Relaxed structures from a DFT study of H2O adsorbed on Si-terminated Mo3Si(110) precovered with 11.8 O per nm²

They can include metastable forms and reference structures, such as a clean host or a free molecule. Learned potentials proposed many of the starting structures, and made any amorphous part.

A slab (H2Mo48O17Si24), relaxed in rev-vdW-DF2 with the first 32 atoms held:
91
Lattice="11.9807 0 0 -3.9936 11.2955 0 0 0 22.5" pbc="T T F"
Si 5.99 0 6
Si 9.984 1.412 6
Si 1.997 2.824 6
Si 5.99 4.236 6
Si -1.997 5.648 6
Si 1.997 7.06 6
Si 5.99 8.472 6
Si -1.997 9.884 6
Mo 0.499 0.706 6.865
Mo 3.494 0.706 6.865
Mo -0.499 3.53 6.865
Mo 8.486 3.53 6.865
Mo 4.493 6.354 6.865
Mo 7.488 6.354 6.865
Mo 0.499 9.178 6.865
Mo 3.494 9.178 6.865
Mo 7.987 0.706 7.729
Mo 5.99 2.118 7.729
Mo 3.994 3.53 7.729
Mo 1.997 4.942 7.729
Mo 0 6.354 7.729
Mo -1.997 7.766 7.729
Mo 7.987 9.178 7.729
Mo 5.99 10.589 7.729
Mo 1.498 2.118 8.594
Mo 10.483 2.118 8.594
Mo 6.489 4.942 8.594
Mo 9.485 4.942 8.594
Mo 2.496 7.766 8.594
Mo 5.491 7.766 8.594
Mo -1.498 10.589 8.594
Mo 1.498 10.589 8.594
Si 0.032 4.226 9.432
Si 3.971 5.673 9.449
Si 0.026 0.005 9.502
Si 3.961 1.436 9.466
Si 7.954 2.834 9.469
Si 8.005 7.063 9.483
Si 0.008 8.437 9.464
Si 4.002 9.864 9.505
Mo 9.42 0.662 10.345
Mo 6.473 0.788 10.331
Mo 5.446 3.521 10.306
Mo 2.523 3.58 10.319
Mo 1.468 6.316 10.297
Mo -1.472 6.386 10.331
Mo -2.522 9.12 10.378
Mo 6.515 9.214 10.37
Mo 9.998 3.518 11.006
Mo 0.002 10.541 11.016
Mo 6.014 6.265 11.065
Mo -0.014 2.091 11.219
Mo 7.985 4.922 11.235
Mo 2.055 9.241 11.186
Mo 4.074 7.695 11.273
Mo 2.038 0.626 11.354
Mo 0.449 4.939 12.04
Mo 4.525 2.101 12.068
Mo 7.363 2.103 12.132
Mo 3.587 4.974 12.14
Mo 4.466 10.61 12.142
Mo 7.473 10.679 12.133
Mo -0.543 7.581 12.211
Mo 8.533 7.621 12.164
Si 1.888 2.951 12.727
Si 1.863 7.193 12.692
Si 6.029 8.466 12.82
O 11.306 1.274 13.139
Si 6.16 4.427 13.072
O 8.717 5.723 13.14
O -2.644 10.921 13.14
O 2.795 1.688 13.223
Si 9.897 2.154 13.182
Si 10.058 4.765 13.244
O 3.391 6.811 13.231
Si -1.275 9.974 13.237
O 2.62 10.025 13.176
Si 1.255 10.981 13.23
O 4.657 3.765 13.449
O 8.619 1.125 13.496
O 5.795 1.238 13.517
O 5.968 9.992 13.535
O 1.968 4.369 13.569
O -0.695 5.82 13.604
O -1.867 8.453 13.591
O 7.058 7.688 13.909
H 6.842 6.744 14.202
O 0.001 10.457 14.234
O 9.916 3.449 14.277
O 6.509 5.147 14.566
H 7.364 4.894 14.959

A slab (H2Mo48O17Si24), relaxed in rev-vdW-DF2 with the first 32 atoms held:
91
Lattice="11.9807 0 0 -3.9936 11.2955 0 0 0 22.5" pbc="T T F"
Si 5.99 0 6
Si 9.984 1.412 6
Si 1.997 2.824 6
Si 5.99 4.236 6
Si -1.997 5.648 6
Si 1.997 7.06 6
Si 5.99 8.472 6
Si -1.997 9.884 6
Mo 0.499 0.706 6.865
Mo 3.494 0.706 6.865
Mo -0.499 3.53 6.865
Mo 8.486 3.53 6.865
Mo 4.493 6.354 6.865
Mo 7.488 6.354 6.865
Mo 0.499 9.178 6.865
Mo 3.494 9.178 6.865
Mo 7.987 0.706 7.729
Mo 5.99 2.118 7.729
Mo 3.994 3.53 7.729
Mo 1.997 4.942 7.729
Mo 0 6.354 7.729
Mo -1.997 7.766 7.729
Mo 7.987 9.178 7.729
Mo 5.99 10.589 7.729
Mo 1.498 2.118 8.594
Mo 10.483 2.118 8.594
Mo 6.489 4.942 8.594
Mo 9.485 4.942 8.594
Mo 2.496 7.766 8.594
Mo 5.491 7.766 8.594
Mo -1.498 10.589 8.594
Mo 1.498 10.589 8.594
Si 0.033 4.226 9.434
Si 0.03 0.017 9.491
Si 3.958 1.435 9.464
Si 7.949 2.824 9.456
Si 4.001 5.665 9.461
Si 7.983 7.06 9.477
Si 0.01 8.436 9.464
Si 3.996 9.88 9.492
Mo 9.419 0.669 10.347
Mo 6.467 0.789 10.335
Mo 5.437 3.525 10.305
Mo 2.525 3.577 10.323
Mo 1.465 6.31 10.301
Mo -1.481 6.384 10.336
Mo 6.52 9.24 10.343
Mo -2.518 9.124 10.367
Mo 10.002 3.503 11.011
Mo -0.006 10.548 11.024
Mo -0.006 2.088 11.228
Mo 8.021 4.896 11.195
Mo 6.041 6.293 11.196
Mo 4.011 7.697 11.196
Mo 2.047 9.254 11.185
Mo 2.03 0.62 11.346
Mo 0.453 4.939 12.044
Mo 4.512 2.1 12.093
Mo 7.363 2.096 12.143
Mo 8.535 7.628 12.12
Mo 7.477 10.676 12.145
Mo 3.575 4.973 12.153
Mo -0.556 7.57 12.21
Mo 4.45 10.634 12.154
Si 1.89 2.95 12.728
Si 1.868 7.21 12.701
Si 5.922 8.574 12.7
Si 6.102 4.249 12.885
O -2.646 10.917 13.138
O 11.314 1.263 13.155
O 2.787 1.683 13.236
Si 9.905 2.139 13.179
Si 10.059 4.747 13.239
O 8.691 5.693 13.202
O 3.42 6.83 13.196
O 6.703 7.23 13.205
Si -1.287 9.956 13.233
O 2.607 10.026 13.188
Si 1.236 10.97 13.245
O 8.62 1.113 13.501
O 5.777 1.224 13.546
O 4.63 3.764 13.522
O 1.968 4.374 13.57
O -0.712 5.819 13.603
O -1.916 8.445 13.585
O 6.017 9.953 13.615
H 7.613 5.361 14.23
O -0.019 10.434 14.244
O 9.918 3.431 14.279
O 6.725 4.905 14.528
H 6.902 4.204 15.187

A slab (H2Mo48O17Si24), relaxed in rev-vdW-DF2 with the first 32 atoms held:
91
Lattice="11.9807 0 0 -3.9936 11.2955 0 0 0 22.5" pbc="T T F"
Si 5.99 0 6
Si 9.984 1.412 6
Si 1.997 2.824 6
Si 5.99 4.236 6
Si -1.997 5.648 6
Si 1.997 7.06 6
Si 5.99 8.472 6
Si -1.997 9.884 6
Mo 0.499 0.706 6.865
Mo 3.494 0.706 6.865
Mo -0.499 3.53 6.865
Mo 8.486 3.53 6.865
Mo 4.493 6.354 6.865
Mo 7.488 6.354 6.865
Mo 0.499 9.178 6.865
Mo 3.494 9.178 6.865
Mo 7.987 0.706 7.729
Mo 5.99 2.118 7.729
Mo 3.994 3.53 7.729
Mo 1.997 4.942 7.729
Mo 0 6.354 7.729
Mo -1.997 7.766 7.729
Mo 7.987 9.178 7.729
Mo 5.99 10.589 7.729
Mo 1.498 2.118 8.594
Mo 10.483 2.118 8.594
Mo 6.489 4.942 8.594
Mo 9.485 4.942 8.594
Mo 2.496 7.766 8.594
Mo 5.491 7.766 8.594
Mo -1.498 10.589 8.594
Mo 1.498 10.589 8.594
Si 7.962 2.823 9.444
Si 0.024 4.237 9.436
Si 3.983 5.654 9.441
Si 7.981 7.072 9.448
Si 0.049 0.006 9.498
Si 3.953 1.432 9.471
Si -0.005 8.452 9.489
Si 3.998 9.888 9.482
Mo 9.444 0.665 10.337
Mo 6.492 0.797 10.335
Mo 5.426 3.514 10.275
Mo 2.506 3.575 10.313
Mo 1.437 6.326 10.307
Mo 6.525 9.243 10.349
Mo -1.508 6.402 10.352
Mo -2.539 9.111 10.441
Mo 10.028 3.494 11.004
Mo 8.047 4.892 11.15
Mo 6.005 6.288 11.132
Mo 3.986 7.697 11.15
Mo 0.04 10.577 11.054
Mo 0.016 2.068 11.241
Mo 2.063 9.278 11.207
Mo 2.047 0.593 11.363
Mo 4.533 2.149 12.128
Mo 7.427 2.118 12.129
Mo 0.428 4.968 12.07
Mo 3.55 4.981 12.13
Mo 8.345 7.507 12.141
Mo -0.519 7.597 12.238
Mo 4.505 10.632 12.151
Mo 7.516 10.654 12.157
Si 1.889 2.958 12.724
Si 6.09 4.206 12.697
Si 1.895 7.213 12.697
Si 5.9 8.55 12.687
O 8.616 5.632 13.133
O 11.369 1.237 13.171
O 2.79 1.7 13.243
Si 9.959 2.12 13.181
Si 10.002 4.738 13.246
O 3.45 6.837 13.177
O 6.457 7.08 13.16
O 2.692 10.078 13.192
O -2.512 10.801 13.17
Si 1.397 11.111 13.254
Si -0.994 10.124 13.377
O 8.677 1.087 13.475
O 5.942 1.358 13.519
O 4.682 3.873 13.54
O 1.953 4.38 13.572
O -0.771 5.813 13.61
O 6.024 9.91 13.621
O -1.096 8.597 13.961
O 8.54 8.102 14.205
O 9.944 3.409 14.269
H -2.408 8.262 14.328
O 0.199 10.795 14.352
H 8.233 7.358 14.758

A slab (H2Mo48O17Si24), relaxed in rev-vdW-DF2 with the first 32 atoms held:
91
Lattice="11.9807 0 0 -3.9936 11.2955 0 0 0 22.5" pbc="T T F"
Si 5.99 0 6
Si 9.984 1.412 6
Si 1.997 2.824 6
Si 5.99 4.236 6
Si -1.997 5.648 6
Si 1.997 7.06 6
Si 5.99 8.472 6
Si -1.997 9.884 6
Mo 0.499 0.706 6.865
Mo 3.494 0.706 6.865
Mo -0.499 3.53 6.865
Mo 8.486 3.53 6.865
Mo 4.493 6.354 6.865
Mo 7.488 6.354 6.865
Mo 0.499 9.178 6.865
Mo 3.494 9.178 6.865
Mo 7.987 0.706 7.729
Mo 5.99 2.118 7.729
Mo 3.994 3.53 7.729
Mo 1.997 4.942 7.729
Mo 0 6.354 7.729
Mo -1.997 7.766 7.729
Mo 7.987 9.178 7.729
Mo 5.99 10.589 7.729
Mo 1.498 2.118 8.594
Mo 10.483 2.118 8.594
Mo 6.489 4.942 8.594
Mo 9.485 4.942 8.594
Mo 2.496 7.766 8.594
Mo 5.491 7.766 8.594
Mo -1.498 10.589 8.594
Mo 1.498 10.589 8.594
Si 7.948 2.832 9.447
Si 0.038 4.232 9.419
Si 3.984 5.677 9.438
Si 0.013 8.43 9.444
Si 0.025 0.031 9.494
Si 3.951 1.432 9.467
Si 7.999 7.049 9.468
Si 4.008 9.879 9.457
Mo 9.412 0.658 10.341
Mo 6.48 0.799 10.329
Mo 5.435 3.53 10.264
Mo 2.518 3.579 10.34
Mo -2.554 9.141 10.348
Mo 6.53 9.235 10.336
Mo 1.45 6.308 10.427
Mo -1.464 6.398 10.352
Mo 9.976 3.481 11.02
Mo -0.044 10.539 11.026
Mo 2.068 9.284 11.109
Mo -0.023 2.1 11.245
Mo 8.022 4.888 11.221
Mo 6.052 6.31 11.155
Mo 4.043 7.741 11.157
Mo 2.022 0.666 11.389
Mo 4.567 2.096 12.062
Mo 0.255 4.787 12.06
Mo 3.621 5.01 12.108
Mo 8.591 7.63 12.12
Mo -0.521 7.906 12.07
Mo 4.428 10.596 12.122
Mo 7.475 10.666 12.138
Mo 7.274 2.074 12.187
Si 1.925 7.154 12.733
Si 5.948 8.561 12.692
Si 1.993 3.076 12.805
Si 5.952 4.235 12.765
O 11.26 1.239 13.136
O 2.818 1.708 13.201
Si 9.802 2.026 13.175
O 8.758 5.689 13.161
O 3.495 6.894 13.175
O 2.569 9.962 13.153
O -2.677 10.963 13.181
O 6.698 7.215 13.262
Si -1.336 10.005 13.314
Si 1.2 10.906 13.253
Si 9.96 4.58 13.354
O 8.534 0.983 13.484
O 5.734 1.162 13.547
O -1.925 8.455 13.573
O 6.008 9.941 13.601
O 2.437 4.393 13.706
O 0.749 7.658 13.702
O -0.572 5.248 13.764
H 6.525 6.006 14.213
O 9.689 3.246 14.32
O -0.065 10.483 14.292
O 6.29 5.031 14.488
H 5.483 5.056 15.043
